DFT results

According to GGA-PBE, Ni3AgCu2Bi2 in Pmm2 (-0.8% uniaxial strain along [010]) has a density of states within about 0.2 eV of the Fermi level of 0.629 states/eV per atom, an energy relative to the unstrained cell of 0.193 meV/atom and a uniaxial stress, positive in tension of -0.339 GPa. According to GGA-PBEsol, a 2D sheet of Ti2Te3S (isotropic in-plane strain of -1.5%) has a density of states within about 0.2 eV of the Fermi level of 0.664 states/eV per atom, an energy relative to the unstrained cell of 3.649 meV/atom and a mean in-plane stress, positive in tension of -1.170 N/m.